First-principles data

[DFT-r2SCAN] BaTaO₃ [No. 221] (remark: −3.79 eV on another face): r²SCAN ΔE_ads(F) = -3.50 eV
[DFT-r2SCAN] Ta₅Au [No. 65], dilute solid solution of vanadium: solution energy of V = -0.35 eV, dissolution energy of vanadium at saturation = -0.16 eV, ΔV per V atom = -2.9 Å^3
[DFT-HSE06] YAgSe2 [P212121]: magnetization M = 0.0 μB/atom
[r2SCAN+rVV10] CuPt2Se4 [P2/m]: heat of formation = -0.4 eV per atom
[DFT-r2SCAN] RuGa₃ [No. 136]: computed band-gap energy = 0.6 eV
[r2SCAN+rVV10] TlBa₈Ag₇Te₈F₈ [No. 119], (103) surface plane: specific surface energy = 0.5 J/m2
[r2SCAN+U] Zn₂FeV₃O₁₁ [No. 2]: mass per unit volume = 4.14 g cm⁻³, E_hull (compound itself excluded from the hull) = 4 meV atom⁻¹
[DFT-r2SCAN] Ba₃ZrRu₂O₉ [No. 194], (101̄0) surface plane: WF = 3.5 eV
[DFT-r2SCAN] Co₄Ga₃Ge [No. 146]: largest atomic magnetic moment = 0.98 μ_B, spontaneous magnetization = 0.38 T, magnitude of the spin polarization at the Fermi level = 72 %, energy of the lowest non-ferromagnetic order relative to the ferromagnetic state = 14 meV per magnetic atom
[DFT-r2SCAN] Mg2NiNb2O8 [C2/c]: heat of formation = -2.7 eV per atom
[DFT-r2SCAN] Li₇VAs₄ [No. 15]: magnetization M = 0.0 μB/atom
[vdW-DF-cx] ZrSe₃ [No. 11]: energy cost of exfoliation per unit area (ΔE_exf) = 22.3 meV Å⁻², IP of the freestanding monolayer = 5.306 eV, net magnetic moment per unit area of a freestanding monolayer = 0 μB per nm², computed offset of the lowest direct gap above the band gap E_g in a free-standing single layer = 0.25 eV, computed ΔE_g (free-standing 1L − bulk) = 0.25 eV